Simulation summary

According to optB88-vdW on rev-vdW-DF2 geometries, an ordered monolayer of the amine C6H7N (R-NH2 → RNH2*, R = phenyl) on bare (110)-oriented tungsten surface (4.72 molecules/nm², 2 per cell) (remark: not checked against measurements) has a per-molecule reaction energy ΔEr (from the uncoated surface and gaseous reactant, ΔEr < 0 favorable) of -1.20 eV.

According to optB88-vdW on rev-vdW-DF2 geometries, an ordered monolayer of the sulfonic acid C12H26O3S (R-SO3H → RSO3* + H*, R = dodecyl, H* on a surface anion) on clean (-111) surface of monoclinic ZrO2 (2.25 molecules/nm², 1 per cell) (remark: not checked against measurements) has a per-molecule reaction energy ΔEr (from the uncoated surface and gaseous reactant, ΔEr < 0 favorable) of -4.39 eV.